DFT results

Ca2TiO4 (Pbam) by HSE06 hybrid DFT => enthalpy of formation -3.16 eV/atom
Zn2Li3SbO6 (#12), (110)-oriented surface by r2SCAN meta-GGA => specific surface energy 0.98 J/m^2
Zr-Zn-Ga compound Zr4ZnGa (#97) by r2SCAN meta-GGA => ρ_calc 6.87 g/cm3, E_compound − E_competing phases 17 meV atom⁻¹, crystal binding energy relative to isolated atoms 4.87 eV/atom, N(EF) 0.67 per eV per atom
InAl2N3 (Cmc21), V on In's site by the study of a defect in HSE06 (with r2SCAN's lattice and size correction) => HSE06 donor charge transition level below the conduction band minimum 1.64 eV, distance of the deepest charge transition level from the closer band edge, calculated with HSE06 1.64 eV